Computed values

Task: estimate the DFT-HSE06 result for cerium scandium chloride (CeScCl5) (P2_1/m).
Answer: calculated min. direct gap 1.02 eV

Task: estimate the DFT-r2SCAN result for Na2YAcF8 (I-4m2).
Answer: calculated min. direct gap 7.35 eV and calculated SOC-corrected band gap 7.26 eV

Task: estimate the DFT-HSE06 result for LaAl(BO3)2 (R-3).
Answer: calculated min. direct gap 7.15 eV and calculated SOC-corrected band gap 7.08 eV

Task: estimate the DFT-HSE06 result for rubidium cobalt protactinium oxide (Rb3Co2PaO6) (C2/m).
Answer: calculated min. direct gap 3.98 eV and calculated SOC-corrected band gap 3.84 eV

Q: What does r²SCAN+rVV10 give for AgTlAt2 (I4/mcm)?
A: The calculated min. direct gap is 1.40 eV, the calculated SOC-corrected band gap is 0.88 eV and the calculated smallest direct gap including spin–orbit coupling (SOC) is 0.88 eV.

Q: What does DFT-HSE06 give for bismuth scandium neptunium oxide (BiSc2NpO8) (Cmmm)?
A: The calculated min. direct gap is 1.12 eV.

Q: What does r²SCAN+rVV10 give for Tl2TcBr2F4 (C2/m)?
A: The calculated min. direct gap is 2.13 eV and the calculated SOC-corrected band gap is 1.96 eV.

Task: estimate the DFT-HSE06 result for beryllium aluminum selenide (BeAl2Se4) (I-4).
Answer: calculated min. direct gap 3.33 eV, calculated SOC-corrected band gap 3.20 eV and calculated smallest direct gap including spin–orbit coupling (SOC) 3.20 eV

Q: What does r²SCAN+rVV10 give for TlCeAlS4 (P21/m)?
A: The calculated min. direct gap is 0.58 eV and the calculated SOC-corrected band gap is 0.49 eV.

Q: What does DFT-HSE06 give for CaBi2(O2)(PO4)2 (Fdd2)?
A: The calculated min. direct gap is 3.10 eV, the calculated SOC-corrected band gap is 2.56 eV and the calculated smallest direct gap including spin–orbit coupling (SOC) is 2.58 eV.

Task: estimate the DFT-HSE06 result for magnesium cadmium telluride (Mg4CdTe5) (P3m1).
Answer: calculated min. direct gap 2.49 eV, calculated SOC-corrected band gap 2.20 eV and calculated smallest direct gap including spin–orbit coupling (SOC) 2.20 eV

Q: What does DFT-HSE06 give for Na2Ir(OH)6 (P-1)?
A: The calculated min. direct gap is 2.03 eV.

Task: estimate the r²SCAN+rVV10 result for C15H19NO3 (P21).
Answer: calculated min. direct gap 4.33 eV

Task: estimate the DFT-HSE06 result for Y4N2Te2S (C2/m).
Answer: calculated min. direct gap 1.78 eV, calculated SOC-corrected band gap 1.51 eV and calculated smallest direct gap including spin–orbit coupling (SOC) 1.73 eV

Task: estimate the DFT-HSE06 result for rubidium potassium beryllium fluoride (Rb3KBe2F8) (P-3m1).
Answer: calculated min. direct gap 8.72 eV and calculated SOC-corrected band gap 8.70 eV

Task: estimate the DFT-HSE06 result for GaMo4Se4S4 (F-43m).
Answer: calculated min. direct gap 0.99 eV

Q: What does DFT-HSE06 give for RbRuOsO6 (Imma)?
A: The calculated min. direct gap is 0.45 eV.

Task: estimate the DFT-HSE06 result for Na2LiTiF6 (P21/c).
Answer: calculated min. direct gap 3.37 eV

Task: estimate the DFT-HSE06 result for barium scandium protactinium sulfide (Ba2ScPaS6) (P2_1/c).
Answer: calculated min. direct gap 3.04 eV, calculated SOC-corrected band gap 2.77 eV and calculated smallest direct gap including spin–orbit coupling (SOC) 2.94 eV

Task: estimate the DFT-HSE06 result for HS2IO8 (P2_1/c).
Answer: calculated min. direct gap 4.60 eV, calculated SOC-corrected band gap 4.29 eV and calculated smallest direct gap including spin–orbit coupling (SOC) 4.55 eV

Task: estimate the DFT-HSE06 result for cesium lithium strontium chloride (Cs2LiSrCl5) (Cmc2_1).
Answer: calculated min. direct gap 6.36 eV and calculated SOC-corrected band gap 6.33 eV

Q: What does DFT-HSE06 give for Li5BrCl4 (C2/m)?
A: The calculated min. direct gap is 6.90 eV and the calculated SOC-corrected band gap is 6.77 eV.

Task: estimate the r²SCAN+rVV10 result for C14H14N4O6 (P-1).
Answer: calculated min. direct gap 2.28 eV

Q: What does DFT-HSE06 give for C18H14FNO3S (P-1)?
A: The calculated min. direct gap is 4.28 eV and the calculated SOC-corrected band gap is 4.21 eV.